{"formula": "β-Si3N4(0001) with 6.0 NH2 and 6.0 NH per nm²", "case": "reaction N-H* + AlMe2Cl → N-AlMeCl* + CH4 (first ligand exchange), 1.50 nm² cell", "xc": "r2SCAN+rVV10", "length of the new Al-N bond in the product [Å]": 1.76}